Simulation summary

[RPBE//rev-vdW-DF2] reaction CO* → C* + O* on Si-terminated NbSi2(10-12) precovered with 11.7 O per nm², surface cell area 1.53 nm² (remark: the surface itself rearranges; the layer has a lower arrangement that the search missed; may include a further rebuilding of the surface): reverse activation barrier from the separately adsorbed products = 1.28 eV
[r2SCAN+rVV10//rev-vdW-DF2] reaction Ru(cyclo[CCHCHCHCH])* → Ru* + cyclo[CCHCHCHCH]* on Ru/Si-terminated CsCl-type RuSi(110) precovered with 14.4 Si per nm², surface cell area 0.97 nm² (remark: the same calculation in rev-vdW-DF2 missed its lab check on clean surfaces' barriers; the surface itself rearranges; the layer rearranges into a higher form than its reference, and a lower one may exist; only an estimate, as no saddle converged): reverse activation barrier from the separately adsorbed products = 2.13 eV
[RPBE//rev-vdW-DF2] adsorbed HCOOH splitting into adsorbed HCO and OH on Ru(10-15) predosed with 1.8 (EtCp) per nm², surface cell area 1.69 nm²: reverse activation barrier from the separately adsorbed products = 1.20 eV
[rev-vdW-DF2] the reaction CH3CH2I* → CH3CHI* + H* on Rh(111) precovered with 3.0 CH2CHCH2 per nm², 1.01 nm² cell (remark: this method missed its lab check on clean surfaces' barriers; the layer rearranges into a higher form than its reference, and a lower one may exist; an adsorbed state may be short-lived; the barrier may be too high, as the path starts above the reactants' lowest state): reverse activation barrier from the separately adsorbed products = 0.70 eV